Calculated properties

We ran HSE06 on a Fe–Li defect pair (Fe(Ga)–Li(Ga)) in alpha-gallium(III) nitride (charge 0, spin 5/2, about C1 symmetry, nucleus: Ga with 4 N at 1.93 to 1.96 Å, 3.2 Å from the atom with the most spin) (remark: the ground state is unsure; may be spin-contaminated) and found that its quadrupole coupling eQVzz/h of ⁶⁹Ga is 12.2 MHz, its field-gradient asymmetry η is 0.35, its net spin on the atom (in its Voronoi cell) is 0.018 electrons, its net s spin on the atom (in its PAW sphere) is 0.006 electrons, its net p spin on the atom (in its PAW sphere) is 0.017 electrons and its net d spin on the atom (in its PAW sphere) is -0.001 electrons.